HSE12s run on HfAlNbN3 (#164), P-3m1 order with 0% unlike pairs (remark: doubtful: it includes the strain energy of another functional's geometry) finished: relative energy vs. P3m1 ordering = -1.244 meV/atom
r2SCAN-L run on WTiCrC3 (#187), P-6m2 order with 0% unlike pairs (remark: doubtful: it includes the strain energy of another functional's geometry) finished: relative energy vs. P3m1 ordering = 5.249 meV/atom
BLYP run on BaSrZn6In (#164), P-3m1 order with 0% unlike pairs (remark: doubtful: it includes the strain energy of another functional's geometry) finished: relative energy vs. P3m1 ordering = -3.160 meV/atom
r2SCAN+SOC run on Zr3TiSb4 (#187), P-6m2 order with 0% unlike pairs (remark: doubtful: it includes the strain energy of another functional's geometry) finished: relative energy vs. P3m1 ordering = 0.747 meV/atom
PET-OMat-S (machine-learned potential) run on Ga2SbAs (#8), Cm order with 54% unlike pairs finished: relative energy vs. P3m1 ordering = -5.012 meV/atom
DFT-PBEsol run on Mg2SeTe (Pmn21), Pm order with 50% unlike pairs (remark: doubtful: a label or description may not fit the structure that was computed) finished: relative energy vs. P3m1 ordering = -6.430 meV/atom
RPA@r2SCAN run on TiAlN2 (#59) finished: relative energy vs. P3m1 ordering = -131.4 meV/atom
optB88-vdW run on Nb3TiSi2Sn2 (P-6m2) (remark: doubtful: it includes the strain energy of another functional's geometry) finished: relative energy vs. P3m1 ordering = 0.076 meV/atom
DFT (LDA) run on Th2NAsO (#8) (remark: doubtful: it includes the strain energy of another functional's geometry) finished: relative energy vs. P3m1 ordering = 2.485 meV/atom
optPBE-vdW run on V3MnGa2C2 (#187) (remark: doubtful: it includes the strain energy of another functional's geometry) finished: relative energy vs. P3m1 ordering = 0.425 meV/atom